Calculated properties

MnNbO4 (Cmmm) | SCAN (remark: not the ground state) | calculated energy gap 0.40 eV